DFT results

At the harmonic transition-state theory on RPBE//rev-vdW-DF2 level, SiCl3I* ⟶ SiCl2I* + Cl* at the Si-terminated (011) facet of RhSi (MnP structure type, lattice constants b < a < c) (remark: further bonds break past the saddle; the reactant is unbound in this method, so this means little) shows a log10 of the forward rate coefficient in s⁻¹ at 200 °C of 8.3, a log10 of the forward rate coefficient in s⁻¹ at 300 °C of 9.1 and a log10 of the forward rate coefficient in s⁻¹ at 400 °C of 9.6.
According to r2SCAN+rVV10, polar orthorhombic (Pca21) HfO2 with Sn on 6.25% of the cation sites (stress-free, one quasi-random Hf30Sn2O64 cell, lowest unconstrained path found for polarization reversal in 32 formula units) has an average volume per cation in the transition-state structure of 32.85 Å³ and a calculated band gap (at the transition state) of 4.52 eV.
According to HSE06 on r2SCAN geometries, a Zn atom (bonded to 4 O; 2.78 Å from the defect) at an O vacancy (charge +2; the missing O was bonded to 1 In and 3 Zn; nearest metals Zn at 2.1 Å, In at 2.2 Å, Zn at 2.7 Å, Zn at 2.8 Å and Ga at 3.3 Å) in low-density a-InGaZnO4 (ρ = 5.53 g/cm³) (remark: such values missed their lab check; a learned potential made the glass) has a ⁶⁷Zn NQCC (C_Q) of 18.0 MHz.
According to rev-vdW-DF2//PBE0-D3(BJ), the gas-phase reaction Al(N(CH3)2)2(MeCp) → Al(cyclo[C(CH2)CHCHCHCH])(N(CH3)2) + HN(CH3)2 (remark: the same calculation in ωB97M-V missed its lab check on main-group barriers; the saddle lies below the separated products) has an activation enthalpy at 298 K (one step) of 119.8 kJ mol⁻¹.
According to r2SCAN, Si substituting for Al neighboring a vacant Al site (SiAl–VAl) in aluminium nitride (AlN) (charge -2, atom: Si with 4 N at 1.68 to 1.81 Å, part of the defect) has a ground-state Bader charge of Si of 3.02 e.
According to PBE0-D3(BJ)//ωB97X-D3(BJ), the gas-phase dissociative ionization e⁻ + Cu(acac)(N2) → Cu(acac)⁺ + N2 + 2 e⁻ (acac: acetylacetonato) (remark: not checked against measurements; the double hybrid and the other functionals disagree) has a thermodynamic energy threshold E_thr at 0 K of 8.31 eV.
At the TASK on r2SCAN geometries level, Nb-doped InGaZnO4 (R3m, 25% of In sites substituted, 3.1×10²¹ cm⁻³) (crystal with Ga and Zn in separate layers, periodic array of neutral dopants, at the undoped r2SCAN lattice, site symmetry 3m, no spin-orbit coupling) (remark: the same calculation in HSE06 missed its lab check; another form is close in energy, and other methods may prefer it; dopant states pin the Fermi level, so the carrier count is an estimate) shows an ε_F − ε_v of 3.758 eV and an optical band gap widening of 1.093 eV.
According to r2SCAN+rVV10, an O-vacancy center near the dielectric/semiconductor interface of HfO2/SiO2/s-Si0.75Ge0.25(001) (strained to Si) (0.3 Å into the Si0.75Ge0.25 from interface 1, the upper (001) face of Si0.75Ge0.25 against SiO2, total charge 0, reaction: Si-Si + HF → Si-F + H-Si) (remark: one path at one site in one model; not checked against measurements) has a ΔE_IS vs. neutral site + HF(g) of -0.07 eV, a TS energy referenced to the separated reactants, neutral site and gas-phase HF of 1.09 eV and an energy of the final state with respect to the neutral site plus free HF of -0.58 eV.
At the DD-r2SCAN level, Ni on Ga's site in beta-Ga2O3 in C2/m (in its lowest form at each charge) (remark: not checked against measurements) shows a (+1/0) donor level above the valence band of 1.40 eV, a rate of change with pressure of E_T − E_V for the (+1/0) level of 19 meV/GPa and a pressure dependence of the (+1/0) level depth below E_C, d(E_C − E_T)/dP of 26 meV/GPa.
According to ωB97M-V//r2SCAN+rVV10 with a CCSD(T) cluster correction, the reaction PH3(g) + H* → PH2* + H2(g) (exchange with a surface group; the two bonds swap partners) at a surface Si atom on H-covered Si0.75Ge0.25(001)-2×1, strained to the lattice of Si (−1.0%) (2.36 nm² cell) (remark: not checked against measurements; one random arrangement of the alloy) has a transition-state energy relative to the adsorbed state of 2.53 eV, a transition state energy with respect to the isolated reactants of 2.26 eV, a backward barrier from the adsorbed products of 2.54 eV and an energetic span of the reaction path, desorption included (largest rise from any state to a later one) of 2.53 eV.
According to HSE06, wurtzite GaN co-doped with Mg (25% of cation sites) and W (8.33% of cation sites) (stress-free, one quasi-random Ga32Mg12W4N48 cell) (remark: not checked against measurements) has a thickness-extensional coupling factor squared, k_t² of 2.7 %.
According to r2SCAN, an extra In atom in hydrogenated amorphous silicon nitride (SiN:H) with 20% H (charge +1, mean over cells' lowest sites) (remark: the glass is a bond-switching model; the guest binds to a flaw of the glass in some cells) has a Bader charge on the In atom of 0.77 e and a total spin moment of the cell of 0 Bohr magnetons.
At the harmonic transition-state theory on RPBE//rev-vdW-DF2 level, the reaction cyclo[CCHCHCHCH]* → CHCHCHCHC* on Si-terminated ZrSi2(021) (axes c < a < b) shows a log10 of the forward rate coefficient in s⁻¹ at 200 °C of 3.3, a log10 of the forward rate coefficient in s⁻¹ at 300 °C of 5.2, a log10 of the forward rate coefficient in s⁻¹ at 400 °C of 6.5 and a decadic logarithm of the backward rate coefficient in s⁻¹ at 300 °C of 6.1.
At the ωB97M-V/SMD//B3LYP-D4 level, the oxidation of the Ge–H bond in the germanium cluster model Ge(GeH3)2F-H by HO2⁻ in water (3 further explicit waters, etchant at 1 mol/L, multistep oxidation) (remark: this method missed its lab check) shows an electronic energy ΔE of the prereaction complex referenced to the free reactants of -36.4 kJ mol⁻¹, an electronic energy ΔE of the addition intermediate referenced to the free reactants of -76.2 kJ mol⁻¹ and an electronic energy of the exit-channel complex relative to the separated-reactant asymptote of -448.8 kJ mol⁻¹.
At the PBE0-D3(BJ)/SMD//B3LYP-D4 level, the aqueous-phase H2O2 oxidation of the SiF3-SiH3 cluster model of Si at its Si-Si bond (3 further explicit waters, etchant at 1 mol/L, multistep oxidation) (remark: this method missed its lab check) shows a Gibbs free energy of the reactant complex relative to the separated reactants at 25 °C of 29.8 kJ mol⁻¹, a Gibbs free energy of the first transition state (Si-O bond formation) relative to the separated reactants at 25 °C of 35.2 kJ mol⁻¹, a ΔG for forming the first intermediate, an adduct, from the separate reactants at 25 °C of 32.1 kJ mol⁻¹, a Gibbs energy ΔG of the 2nd intermediate (addition complex) relative to the infinitely separated reactants at 25 °C of 27.0 kJ mol⁻¹, a Gibbs energy of the third transition state relative to the separated reactants (Si-O forms, Si-Si breaks, O-O breaks and H transfer, 25 °C) of 47.7 kJ/mol and a relative free energy of the product complex (PC) at 25 °C, with the sum of the isolated reactants set to zero of -501.4 kJ mol⁻¹.
At the r2SCAN+rVV10 level, the reaction O-H* + SiH2I2 → O-SiH2I* + HI (first ligand exchange) on hydroxylated α-Al2O3(0001), with 15.3 bridging OH per nm² (1.37 nm² cell) (remark: this method missed its lab check on barriers; the saddle covers only part of the step) shows an activation barrier from an intermediate of 0.24 eV, a transition state energy with respect to the isolated reactants of -0.39 eV and an energetic span of the reaction path, desorption included (largest rise from any state to a later one) of 0.76 eV.